[r2SCAN0] LaAsO4 (P6222) (remark: without LO-TO splitting): highest optical phonon frequency at Γ = 930 cm^-1
[Boltzmann equation in r2SCAN+rVV10, with K's mass set to 6.9] In2 K1 P1 Te2 (P-4m2), temperature: 300, mass of: K, mass: 6.9: relative coherence contribution to the lattice thermal conductivity at 300 K (BTE, r2SCAN, one element's mass changed) = 2.00 %, 4-phonon to total scattering rate ratio τ_4ph⁻¹/τ_tot⁻¹ for heat-carrying modes with one element's mass rescaled (phonon BTE, r2SCAN, 300 K) = 15.7 %, phonon mean free path at 50% cumulative lattice thermal conductivity at 300 K (BTE, r2SCAN, one element's mass changed) = 28.2 nm, r2SCAN phonon thermal conductivity in the a direction at 300 K from Boltzmann transport theory with one element's mass artificially altered = 4.11 W m⁻¹ K⁻¹, b-axis lattice thermal conductivity at 300 K (BTE, r2SCAN) with the atomic mass of one element changed = 4.11 W m⁻¹ K⁻¹, κph ∥ c (300 K, phonon BTE, DFT-r2SCAN, modified mass for one element) = 1.43 W m⁻¹ K⁻¹
[r2SCAN meta-GGA] Mo1 Os4 Re3 (Pmm2): ρ = 20.35 g/cc, atomization energy per atom = 7.65 eV per atom, total DOS at the Fermi energy = 0.707 per eV per atom
[r2SCAN meta-GGA] Li8 N8 Ta1 Ti3 (P-3m1): mean atomic volume = 9 A^3/atom